crystal & space group & system & theory & remark & result \\
\hline
diamond (C) & - & point defect Ca_C, uncharged & r2SCAN + T-matrix and Boltzmann transport & this method missed its lab check; rough, as its electronic state depends on the k-points; sensitive to a small gap between the defect's levels & threshold defect concentration (lowering the lattice thermal conductivity at 300 K by 10%) 1.1e+18 cm⁻³; threshold defect concentration (lowering the lattice thermal conductivity at 300 K by 50%) 1.5e+19 cm⁻³ \\
ZrSSe (Se-Zr-S from the top) on HfSe2 in the AbC AbC stacking & - & stacking order: bottom → top, anions: uppercase, in-plane lattices: strained to match & r2SCAN+rVV10 & not checked against measurements & valence band maximum relative to the vacuum above (at Γ) -5.966 eV; share of the valence band maximum on layer 1 from the bottom 99 %; share of the valence band maximum on layer 2 from the bottom 1 %; conduction band minimum relative to the vacuum above (at M) -5.215 eV; share of the conduction band minimum on layer 1 from the bottom 8 %; share of the conduction band minimum on layer 2 from the bottom 92 % \\
IrSi & Pnma, no. 62 & point defect K_Si & r²SCAN & not checked against measurements; may not be converged with the cell's size & solution energy (against bulk K and bulk Si) 6.10 eV \\
NH3* → NH2* + H* on Ir(111) precovered with 1.9 hfac nm⁻² & - & 1.61 nm² cell, hfac: hexafluoroacetylacetonate & r2SCAN+rVV10//rev-vdW-DF2 & the same calculation in rev-vdW-DF2 missed its lab check on clean surfaces' barriers & activation barrier from the adsorbed reactant 1.70 eV \\
gaseous MoH2Cl2 & - & - & ωB97X-D3(BJ) & - & dipole moment 0.39 D \\
free-standing (-111) slab of monoclinic (P21/c) ZrO2 with 6 cation layers & - & 2 H2O on each face, 2 Al_Zr + 1 V_O per 44 Å² cell, dopants in the surface cation layer & r2SCAN+rVV10 & not checked against measurements; includes a lasting rearrangement of the host; sensitive to the arrangement of H & change on doping in the vacuum-level step (face near the dopants minus far face) -0.73 eV \\
(0001)-oriented wurtzite Zn0.67Mg0.33O between short-circuited nitrogen-terminated HfN(111) electrodes & - & ferroelectric: 8 cation layers, single domain, ordering: zigzag minority-cation chains, electrodes: rock-salt HfN strained to the ferroelectric, interfaces: abrupt & LDA on r2SCAN+rVV10 geometries & the same calculation in r2SCAN+rVV10 missed its lab check; an electrode reconstructed; a band edge is near the Fermi level in r2SCAN+rVV10, so carriers may spill into the film; includes any change in the interface's bonding & change in the electron barrier on polarization switching (pointing away from the electrode minus toward it) 0.60 eV \\
decomposition of chemisorbed or physisorbed CH3Br to surface-bound CH3 and Br on Hf/N-terminated HfN(100) & - & - & harmonic transition-state theory on optB88-vdW//rev-vdW-DF2 & the same calculation in rev-vdW-DF2 missed its lab check on barriers; no saddle, as the path falls straight to the products; a reactant or product has no intact minimum & log10 of the backward rate constant in s⁻¹ (300 °C, per site at unit coverages) -11.0 \\
adsorbed I on Si-precovered (15.3 nm⁻²) Ni-terminated δ-Ni2Si(100) (cell axes ordered b < a < c) & - & slab cell with a surface area of 1.05 nm² & optB88-vdW//rev-vdW-DF2 & the same calculation in rev-vdW-DF2 missed its lab check on clean surfaces & adsorption energy (negative if bound) -2.57 eV; change in adsorption energy from the clean surface (positive if weaker) 0.49 eV \\
B on Ta's site in amorphous Cu50Ta50 & - & mean over sites & PBEsol on r2SCAN geometries & not checked against measurements; a learned potential made the glass; other atoms move most in some hops; some hops don't start from their lowest state; only 1 site gave a value; sites were chosen for an easy hop of the host's atom & barrier to hop into a neighbouring Ta vacancy 0.49 eV \\
cyclo[C(CH2CH3)(SiCl3)CHCHCHCH]* → cyclo[C(CH2CH3)(SiCl2)CHCHCHCH]* + Cl* step on NiSi(010) (mixed Ni/Si termination, axes b < a < c) & - & - & optB88-vdW//rev-vdW-DF2 & the same calculation in rev-vdW-DF2 missed its lab check & activation barrier from the adsorbed reactant 1.36 eV; energy of the transition state relative to the gas-phase reactant -0.75 eV \\
acetic-acid-assisted wet-etch step in which water cleaves the Si-O bond of Si(OSiH3)3-OH, a cluster representing SiO2 & - & associative pathway, 3 additional explicit waters, etchant concentration 1 mol/L & ωB97M-V/SMD//B3LYP-D4 & this method missed its lab check; the change with temperature is unreliable & Gibbs energy barrier at 80 °C (largest rise from the reactants or any minimum reached first) 84.7 kJ/mol; log10 of the Eyring rate per bond in s⁻¹ (80 °C, 1 mol/L of etchant) 0.3 \\
fourth transition state in the aqueous cleavage of the Si-N bond of Si(NHSiH3)F2-NHSiH3 (a cluster model of silicon nitride) by HF with HCl & - & 3 further explicit waters, etchant at 1 mol/L, its parts already together, associative path; at this point: H transfer & B3LYP-D4/C-PCM & - & Si-N distance (bond to the leaving group) 1.963 Å; magnitude of the imaginary frequency 432 cm-1 \\
reaction ZrCpCl2* → ZrCl2* + (Cp)* on Al-terminated D023-ZrAl3(110) & - & - & optB88-vdW//rev-vdW-DF2 & the same calculation in rev-vdW-DF2 missed its lab check; only an estimate, as no saddle converged & activation barrier from the adsorbed reactant 1.60 eV \\
NF3* on bixbyite Y2O3(111) fluorinated with 3.1 bridging F per nm² & - & coverage 0.52 per nm², reacted: split into NO (with O from the surface, on O and Y) and 3 × F (on Y), 3 F-N bonds opened & rev-vdW-DF2//r2SCAN+rVV10 & not checked against measurements; other products may be lower & reactive adsorption energy from the gas (negative if exothermic) -6.45 eV \\
amorphous indium-zinc oxide (1:5 In:Zn) & - & O atom (bonded to 4 Zn; 2.54 Å from the defect) at an O vacancy holding two H (charge 0; as two H on metals; the missing O was bonded to 4 Zn; nearest metals Zn at 1.7 Å, Zn at 2.0 Å, Zn at 2.1 Å, Zn at 2.6 Å and In at 3.1 Å) & r²SCAN & not checked against measurements; a learned potential made the glass; with the core hole its sign may differ & initial-state O 1s binding-energy shift (relative to its element's mean in the defect-free film) 0.07 eV; initial-state O 1s binding-energy shift (relative to the same atom without the defect) 0.24 eV \\
amorphous 3:1:1 indium-gallium-zinc oxide & - & O atom (bonded to 1 In, 1 Ga and 1 Zn at 1.82 to 2.09 Å) (the higher in coupling of 2 such), pristine, quenched model 8 & HSE06 on r2SCAN geometries & such values missed their lab check; a learned potential made the glass & quadrupole coupling C_Q of ¹⁷O 4.94 MHz \\
protonolysis reaction WH3F3(g) + H2(g) → WH4F2(g) + HF(g) & - & - & ωB97M-V//ωB97X-D3(BJ) & - & Eckart tunneling factor at the highest transition state (100 °C) 1.1; Eckart tunneling factor at the highest transition state (200 °C) 1; Eckart tunneling factor at the highest transition state (300 °C) 1; Eckart tunneling factor at the highest transition state (400 °C) 1 \\
α-cristobalite SiO2(101) with 4.9 single silanols per nm² & - & V atom (in C3H7O2V; bonded to 2 O, and to 2 O of the surface) of the adsorbed product of the step O-VO(OiPr)2* + H → O-VO(OiPr)* + iPrOH (earlier: VO(OiPr)3 binds at O-H and loses OiPr as iPrOH), coverage 0.61 per nm² & HSE06 ΔSCF on r2SCAN+rVV10 geometries & not checked against measurements; the product may have lower forms; about the mean of a spin-split line; less sure for a transition metal in a compound & core-level V 2p3/2 binding-energy shift (relative to V bonded to 4 O in gaseous VO(OiPr)3) -1.08 eV \\
Ti(N(CH3)2)4 adsorbed on Si-terminated C54-TiSi2(111) precovered with 3.9 N(CH3)2 per nm² & - & slab cell with a surface area of 1.82 nm² & RPBE//rev-vdW-DF2 & the same calculation in rev-vdW-DF2 missed its lab check on clean surfaces; the search may have missed a lower arrangement of the layer & adsorption energy (negative if bound) 0.42 eV \\
O-covered NiAl(100) surface with Al termination (atomic O adlayer) & - & slab cell with a surface area of 1.0 nm² & rev-vdW-DF2 & not checked against measurements; the surface itself rearranges; may be far too high, as forms that rebuild the surface were set aside & mean formation energy per adsorbate (8.0 per nm², against O2(g)) -4.63 eV \\
amorphous gallium-zinc oxide (1:5 Ga:Zn) & - & O atom (neighbours Ga at 2.03 Å (which has 5 O), Zn at 2.03 Å (4 O), Zn at 2.07 Å (4 O), Zn at 2.12 Å (4 O)), no defects, quench #6, broadening = 1 eV, energy calibrated to expt. ZnO peak & LAK with a full core hole on r2SCAN geometries & such values missed their lab check; a learned potential made the glass & onset of the O K-edge absorption (where the cross-section reaches 0.25 Mb) 531.95 eV; centroid of the O K-edge absorption (over 528 to 548 eV) 538.21 eV; peak energy of the O K-edge absorption (the only peak) 533.9 eV \\
amorphous gallium-zinc oxide (1:1 Ga:Zn) & - & O atom (of a hydroxyl; neighbours Ga at 1.90 Å (which has 5 O), Zn at 2.02 Å (4 O); H at 0.973 Å; 0.97 Å from the defect) at interstitial H (charge +1; as a hydroxyl; nearest metals Ga at 2.4 Å, Ga at 2.4 Å, Zn at 2.5 Å, Zn at 2.6 Å and Zn at 2.9 Å), convolved with a 1 eV broadening function, energies calibrated on the observed peak of ZnO & r2SCAN with a full core hole & such values missed their lab check; a learned potential made the glass & onset of the O K-edge absorption (where the cross-section reaches 0.25 Mb) 533.75 eV; centroid of the O K-edge absorption (over 528 to 548 eV) 539.78 eV; peak energy of the O K-edge absorption (1st of 2 peaks) 535.8 eV; peak energy of the O K-edge absorption (2nd of 2 peaks) 539.6 eV \\
the reaction AlH(acac)* → AlH* + acac* on Pt(111) & - & acac: acetylacetonate & optB88-vdW//rev-vdW-DF2 & the same calculation in rev-vdW-DF2 missed its lab check; a pose with a barely broken bond is lower; DFT didn't follow the whole path & activation barrier from the adsorbed reactant 1.43 eV \\